DFT results

With r2SCAN+rVV10, we obtain for trigonal Br6KRuTl (space group P-31c, No. 163) an occupied Ru 4d band centre relative to the VBM of -1.74 eV, a 4p-projected electron count per Br site in the occupied bands of 5.3 and an occupied Br 4p band centre relative to the VBM of -2.85 eV.